Crystal; Symmetry; Case; Method; Electron work function [eV]
Ni3Ga4; C2/m; (110) surface, 10.9 Å film; PBE; 4.25